Calculated properties

We ran r²SCAN+D3(BJ)-ATM on CsIrTe2 [R-3m] (+2.25% uniaxial strain parallel to [0001]) (remark: doubtful) and found that its one-third of the trace of the high-frequency dielectric tensor is 10.71 and its directionally averaged long-wavelength refractive index is 3.273.
When Mn3PdC [Pm-3m] is calculated with HSE06 (remark: not the ground state), the computed band-gap energy is 0.0 eV.
We ran HSE06+BSE on Li5HF4 [R-3m] and found that its electron–hole binding energy of the lowest direct excitonic state is 1.807 eV, its photon energy of the first optically allowed exciton resonance is 5.239 eV and its index of refraction n at a wavelength of 589 nm accounting for electron-hole attraction is 1.596.
We ran GGA-PBEsol on ordered Sn0.25Ge0.75 [R-3m] (+3% strain along [11-20], no Poisson relaxation) and found that its softest optical mode frequency at q = 0 (negative if unstable) is 36.93 cm⁻¹.